DFT results

oxygen interstitial near the heterointerface of an amorphous HfO2 film on amorphous SiO2, 5.3 Å into the amorphous HfO2 from interface 1, bonded to 2 O at charge +2, bonded to 3 Hf at charge -2 by TASK (remark: one site in one model; shallow levels aren't counted; the defect moves or rebonds away from this site) => stable charge state q at E_F = E_V (amorphous HfO2) 2 e, stable defect charge for the Fermi level at the bottom of the conduction band of amorphous HfO2 -2 e